{"compound": "monoclinic HfO2", "space_group": "P21/c", "system": "vacancy of Hf, charge +1, spin 1/2, about C1 symmetry", "method": "HSE06", "remark": "a lower, rearranged state exists; the state is in doubt", "summed spin population Σρ(Hf) [electrons]": -0.03, "summed spin population Σρ(O) [electrons]": 1.03}